Computed values

According to HSE06 + spin-orbit coupling, holes in BaLiGe2 (space group Pnma) has a Seebeck coefficient at 300 K and a carrier concentration of 1e+20 cm⁻³ of 1 uV/K.
According to r2SCAN + spin-orbit coupling, electrons in SO3 (space group P21/c) has a Seebeck coefficient at 300 K and a carrier concentration of 1e+21 cm⁻³ of -25 uV/K.
At the HSE06 + spin-orbit coupling level, holes in beta-V2Mg2O7 (remark: The holes are so heavy that they may hop rather than move in bands, which the calculation assumes) shows a Seebeck coefficient at 300 K and a carrier concentration of 1e+18 cm⁻³ of 715 uV/K, a Seebeck coefficient at 300 K and a carrier concentration of 1e+19 cm⁻³ of 517 uV/K, a Seebeck coefficient at 300 K and a carrier concentration of 1e+20 cm⁻³ of 324 uV/K and a Seebeck coefficient at 300 K and a carrier concentration of 1e+21 cm⁻³ of 151 uV/K.
At the HSE06 + spin-orbit coupling level, holes in Mg2CuLaS4 (space group Cmcm) shows a Seebeck coefficient at 300 K and a carrier concentration of 1e+21 cm⁻³ of 48 uV/K.
At the HSE06 + spin-orbit coupling level, holes in In2CuPSe2 (space group I-4m2) shows a Seebeck coefficient at 300 K and a carrier concentration of 1e+18 cm⁻³ of 499 uV/K, a Seebeck coefficient at 300 K and a carrier concentration of 1e+19 cm⁻³ of 305 uV/K, a Seebeck coefficient at 300 K and a carrier concentration of 1e+20 cm⁻³ of 139 uV/K and a Seebeck coefficient at 300 K and a carrier concentration of 1e+21 cm⁻³ of 55 uV/K.
According to HSE06 + spin-orbit coupling, holes in ordered Mg0.2Zn0.8Te (space group P3m1) has a Seebeck coefficient at 300 K and a carrier concentration of 1e+18 cm⁻³ of 360 uV/K, a Seebeck coefficient at 300 K and a carrier concentration of 1e+19 cm⁻³ of 180 uV/K, a Seebeck coefficient at 300 K and a carrier concentration of 1e+20 cm⁻³ of 105 uV/K and a Seebeck coefficient at 300 K and a carrier concentration of 1e+21 cm⁻³ of 28 uV/K.
According to HSE06 + spin-orbit coupling, holes in 27R-SiC (space group R3m) has a Seebeck coefficient at 300 K and a carrier concentration of 1e+21 cm⁻³ of 65 uV/K.
At the r2SCAN + spin-orbit coupling level, holes in tetragonal Pb3O4 shows a Seebeck coefficient at 300 K and a carrier concentration of 1e+19 cm⁻³ of 448 uV/K and a Seebeck coefficient at 300 K and a carrier concentration of 1e+20 cm⁻³ of 257 uV/K.
At the HSE06 + spin-orbit coupling level, holes in Sc2Ba2O5 (space group P4/mmm) shows a Seebeck coefficient at 300 K and a carrier concentration of 1e+18 cm⁻³ of 593 uV/K, a Seebeck coefficient at 300 K and a carrier concentration of 1e+19 cm⁻³ of 395 uV/K, a Seebeck coefficient at 300 K and a carrier concentration of 1e+20 cm⁻³ of 203 uV/K and a Seebeck coefficient at 300 K and a carrier concentration of 1e+21 cm⁻³ of 80 uV/K.
At the HSE06 + spin-orbit coupling level, electron carriers in Bi4As2S3 (space group P-3m1) shows a Seebeck coefficient at 300 K and a carrier concentration of 1e+18 cm⁻³ of 25 uV/K.
At the r2SCAN + spin-orbit coupling level, holes in BiSbTe3 (space group P2/m) (remark: The undoped crystal's own electrons and holes change the coefficient by 10 μV/K or more up to 10¹⁹ per cm³ at 300 K, up to 10²⁰ at 600 K and up to 10²⁰ at 900 K, and the second set's often at heavier doping and lower temperature too. Those values hang on the gap, and on giving electrons and holes the same relaxation time. r2SCAN usually makes a gap too narrow. HSE06 gives these bands a gap of 0.12 eV) shows a Seebeck coefficient at 300 K and a carrier concentration of 1e+21 cm⁻³ of 33 uV/K.
According to HSE06 + spin-orbit coupling, holes in AlCuBr4 (space group P-42c) has a Seebeck coefficient at 300 K and a carrier concentration of 1e+18 cm⁻³ of 611 uV/K, a Seebeck coefficient at 300 K and a carrier concentration of 1e+19 cm⁻³ of 415 uV/K, a Seebeck coefficient at 300 K and a carrier concentration of 1e+20 cm⁻³ of 237 uV/K and a Seebeck coefficient at 300 K and a carrier concentration of 1e+21 cm⁻³ of 127 uV/K.
At the r2SCAN + spin-orbit coupling level, electron carriers in Ge3As2Te6 (space group R3m) (remark: The undoped crystal's own electrons and holes change the coefficient by 10 μV/K or more up to 10²⁰ per cm³ at 300 K, up to 10²⁰ at 600 K and up to 10²¹ at 900 K, and the second set's often at heavier doping and lower temperature too. Those values, of which some even have their sign reversed, hang on the overlap, and on giving electrons and holes the same relaxation time. r2SCAN can close a real gap. HSE06 gives these bands no gap) shows a Seebeck coefficient at 300 K and a carrier concentration of 1e+21 cm⁻³ of -21 uV/K.
According to HSE06 + spin-orbit coupling, holes in Cu2BaP4 (space group Fddd) has a Seebeck coefficient at 300 K and a carrier concentration of 1e+19 cm⁻³ of 2 uV/K.
At the r2SCAN + spin-orbit coupling level, holes in BiTa7O19 (space group P-6c2) shows a Seebeck coefficient at 300 K and a carrier concentration of 1e+18 cm⁻³ of 688 uV/K, a Seebeck coefficient at 300 K and a carrier concentration of 1e+19 cm⁻³ of 490 uV/K, a Seebeck coefficient at 300 K and a carrier concentration of 1e+20 cm⁻³ of 296 uV/K and a Seebeck coefficient at 300 K and a carrier concentration of 1e+21 cm⁻³ of 110 uV/K.
At the r2SCAN + spin-orbit coupling level, holes in TiP-type HfP (space group P63/mmc) (remark: The undoped crystal's own electrons and holes change the coefficient by 10 μV/K or more up to 10²¹ per cm³ at 300 K, up to 10²¹ at 600 K and up to 10²¹ at 900 K, and the second set's often at heavier doping and lower temperature too. Those values, of which some even have their sign reversed, hang on the overlap, and on giving electrons and holes the same relaxation time. r2SCAN can close a real gap) shows a Seebeck coefficient at 300 K and a carrier concentration of 1e+18 cm⁻³ of -15 uV/K and a Seebeck coefficient at 300 K and a carrier concentration of 1e+19 cm⁻³ of -15 uV/K.